Calculated properties

1. MgCdHg2Se4 [I-42m]: SevenNet-0 (machine-learned potential) C44 17.85 GPa, Poisson's ratio (Hill) 0.368, longitudinal wave velocity of the polycrystalline aggregate 3.186 km s⁻¹, S-wave velocity of the polycrystalline material 1.454 km s⁻¹, Debye temperature from elastic wave velocities 157.5 K
2. La2Y4Li5Cu [I4/mmm]: SevenNet-l3i5 (machine-learned potential) C44 10.25 GPa, Poisson's ratio (Hill) 0.365, longitudinal wave velocity of the polycrystalline aggregate 3.452 km s⁻¹, S-wave velocity of the polycrystalline material 1.593 km s⁻¹, Debye temperature from elastic wave velocities 180.2 K
3. Ir3Ni [P4/mmm]: PET-OMat-S (machine-learned potential) C44 206.5 GPa, Poisson's ratio (Hill) 0.259, longitudinal wave velocity of the polycrystalline aggregate 5.177 km s⁻¹, S-wave velocity of the polycrystalline material 2.952 km s⁻¹, Debye temperature from elastic wave velocities 408.9 K
4. LiNbS3 [R-3]: MACE-MPA-0 (machine-learned potential) C44 14.01 GPa, Poisson's ratio (Hill) 0.261, longitudinal wave velocity of the polycrystalline aggregate 4.068 km s⁻¹, S-wave velocity of the polycrystalline material 2.314 km s⁻¹, Debye temperature from elastic wave velocities 282.2 K
5. PtCo3Al4 [P4/mmm]: MACE-MPA-0 (machine-learned potential) C44 113.5 GPa, Poisson's ratio (Hill) 0.315, longitudinal wave velocity of the polycrystalline aggregate 6.101 km s⁻¹, S-wave velocity of the polycrystalline material 3.169 km s⁻¹, Debye temperature from elastic wave velocities 457.3 K
6. Pd5CuCd4 [P4/mmm]: PET-OMat-S (machine-learned potential) C44 66.26 GPa, Poisson's ratio (Hill) 0.345, longitudinal wave velocity of the polycrystalline aggregate 4.050 km s⁻¹, S-wave velocity of the polycrystalline material 1.971 km s⁻¹, Debye temperature from elastic wave velocities 257.7 K
7. Ni2Co3 [I4/mmm]: PET-OMat-S (machine-learned potential) C44 138.7 GPa, Poisson's ratio (Hill) 0.266, longitudinal wave velocity of the polycrystalline aggregate 5.835 km s⁻¹, S-wave velocity of the polycrystalline material 3.296 km s⁻¹, Debye temperature from elastic wave velocities 493.6 K
8. YSc4N5 [I4/m]: PBEsol C44 153.3 GPa, Poisson's ratio (Hill) 0.197, longitudinal wave velocity of the polycrystalline aggregate 9.209 km s⁻¹, S-wave velocity of the polycrystalline material 5.658 km s⁻¹, Debye temperature from elastic wave velocities 815.7 K